First-principles data

Q: What does HSE06 give for an O vacancy (charge +1; the missing O was bonded to 2 Ga and 1 Zn; nearest metals Ga at 1.1 Å, Zn at 2.1 Å, Ga at 2.8 Å, Ga at 3.0 Å and Ga at 3.2 Å) in InGaZnO4 with an amorphous structure (remark: not checked against measurements; a learned potential made the glass)?
A: The energy relative to the mean of the two neighbouring charge states (positive if this form is never stable) is 1.09 eV.